DFT results

TaMo₃(110) surface in Fm3̄m, no. 225 (d_slab = 8.9 Å) was studied in PBEsol, where its surface energy per unit area equals 3.1 J m-2.
MnP-type platinum monogermanide(110) surface (d_slab = 4.7 Å) was studied in WC (remark: doubtful: it includes the strain energy of another functional's geometry), where its surface energy per unit area equals 1.4 J m-2.